| Formula | Symmetry | Case | lab value | Theory | Remark | Result |
|---|---|---|---|---|---|---|
| rhombohedral LaTiAs2 | R-3m | - | - | MACE-MPA-0 (machine-learned potential) | - | elastic constant C44 63.54 GPa; Poisson's ratio from the Hill-averaged bulk and shear moduli 0.268; isotropic aggregate VP 4.817 km/s; S-wave velocity of the polycrystalline material 2.712 km/s; Debye characteristic temperature from elastic data 317.7 K |
| Cd2Mg4S3Se3 | P3m1 | - | - | GGA-PBEsol | - | atomic volume 25.0 A^3/atom |
| Y2AsBi | P4/nmm | - | - | r²SCAN | - | lowest optical phonon frequency at Γ (imaginary shown as negative) -45.68 cm-1 |
| orthorhombic MnNi5 | Cmmm | - | - | r²SCAN | - | total magnetic moment per atom 1.17 Bohr magnetons per atom |
| beta-CoGa | - | +3% biaxial strain in the (111) plane, other dimensions held | - | N12-SX | - | D(E) averaged from about 0.2 eV below to about 0.2 eV above EF 0.267 states/eV per atom; average vF 4.585 10⁵ m/s; strain energy per atom 28.06 meV/atom; avg. in-plane stress (+ = tension) 12.67 GPa |
| CaPtAs2O8 | C2/m | +2% biaxial strain in the (001) plane | - | HSE | - | theoretical minimum direct band gap 3.401 eV; strain energy per atom 4.638 meV/atom; avg. in-plane stress (+ = tension) 2.842 GPa |
| Ca6CuAu2Bi3 | Immm | - | - | HISS | - | enthalpy of mixing ΔH_mix from the Fm-3m end members Ca2AuBi and Ca2CuBi -0.757 meV/atom |
| rhombohedral SrMgZn2 | R-3m | - | - | MACE-MPA-0 (machine-learned potential) | without LO-TO splitting | top zone-centre optical mode 241 cm-1 |
| hexagonal Ti4AlAsN2 | P-6m2 | - | - | r²SCAN | - | atomic volume 13.0 A^3/atom |
| monoclinic HfTiO4 | P2/c | - | - | r²SCAN | - | ⟨d⟩ from the Ti site to its 6 NNs 1.973 Å |
| monoclinic ZrS3 | P2_1/m | +2.25% uniaxial strain along [100] | - | rev-vdW-DF2 | - | atomic volume 21.1 A^3/atom |
| rhombohedral WC2 | R-3m | - | - | RPA@r2SCAN | - | E_f 1.22 eV atom⁻¹ |
| rhombohedral Pb3CdSnS5 | R3m | +0.5% uniaxial strain along [0001] | - | r²SCAN | - | lowest optical phonon frequency at Γ (imaginary shown as negative) 26.05 cm-1 |
| rhombohedral YWN3 | R3c | -3% uniaxial strain along [11-20], other dimensions held | - | rev-vdW-DF2 | - | strain energy per atom 13.79 meV/atom; uniaxial stress (tension positive) -12.39 GPa |
| beta-MoB2 | R-3m | at 10 GPa | MoB2 (phase not stated) at ambient pressure: band gap = 0 eV (a metal, no gap) | GGA-PBEsol | - | theoretical bandgap energy 0.00 eV |
| hexagonal BiTeF | P6_3mc | - | - | r²SCAN | - | theoretical minimum direct band gap 1.717 eV |
| trigonal Sc2O2Te | P-3m1 | - | - | LAK | - | E_f -2.90 eV atom⁻¹ |
| orthorhombic VNiSi | Imma | - | - | r²SCAN | - | theoretical bandgap energy 0.00 eV |
| cubic MgLiCuZn | F-43m | - | - | r²SCAN | - | mass per unit volume 4.449 g/cm^3; nearest-neighbor distance averaged over all atoms 2.688 Å; unit-cell parameter a 6.207 Å; ⟨d⟩ from the Li site to its 8 NNs 2.688 Å |
| tetragonal Ga4AsSb3 | I-42m | - | - | HSE | without LO-TO splitting | top zone-centre optical mode 245 cm-1 |
| trigonal GaAl2BP4 | P3m1 | - | - | r2SCAN50 | - | theoretical bandgap energy 3.81 eV |
| trigonal Hf2N2S | P-3m1 | - | - | LDA | - | atomic volume 13.6 A^3/atom |
| tetragonal InSn | P4/mmm | -1% uniaxial strain along [100] | - | GGA-PBEsol | doubtful: the k-mesh, or the interpolation on it, may be too coarse | atomic volume 26.0 A^3/atom |
| monoclinic NbSnS4 | P2/m | - | - | r2SCAN+D3(BJ) | - | mass per unit volume 4.316 g/cm^3; nearest-neighbor distance averaged over all atoms 2.495 Å; average distance d_avg from Sn to the 6 nearest atoms 2.585 Å; average distance d_avg from Nb to the 6 nearest atoms 2.485 Å |
| tetragonal CuAsO4 | I-4 | - | - | r²SCAN | without LO-TO splitting | top zone-centre optical mode 814 cm-1 |
| tetragonal LaPt2Ge2 | I4/mmm | - | LaPt2Ge2 (P21/c): band gap = 0 eV (a metal, no gap) | HSE12 | - | theoretical bandgap energy 0.00 eV |
| cubic BaCaZnSn | F-43m | - | - | r2SCAN+rVV10 | - | E_f -0.51 eV atom⁻¹ |
| CsKCd2AsP | C2/m | - | - | r2SCAN+D3(BJ)-ATM | - | average electron effective mass 0.06 m0 |
| BaPbCdO2Br2 | Cm | - | - | vdW-DF-C09 | - | theoretical minimum direct band gap 2.639 eV |
| Zr2TiNb6 | Fmmm | at 6 GPa | - | r²SCAN | - | unit-cell parameter a 4.672 Å; b 9.974 Å; unit cell dimension c 14.10 Å; mass per unit volume 7.965 g/cm^3; nearest-neighbor distance averaged over all atoms 2.786 Å; shortest center-to-vertex distance in the Ti coordination polyhedron 2.913 Å |
| Be2Hg4TeSe5 | Cm | -1.5% biaxial strain in the (001) plane | - | PBE0 | - | theoretical minimum direct band gap 1.713 eV |
| tetragonal V4GaGe | P4/mmm | +1% biaxial strain in the (001) plane | - | HSE | - | lowest optical phonon frequency at Γ (imaginary shown as negative) 133.1 cm-1 |